Calculated properties

With DFT (r2SCAN), we obtain for a Sr2Ag7Se6(11-21) slab (P-31m) (slab: large) an adsorption energy of COOH by r2SCAN of -1.23 eV, an adsorption energy of HCOO by r2SCAN of -2.03 eV and an adsorption energy of COOH less that of HCOO by r2SCAN of 0.8 eV.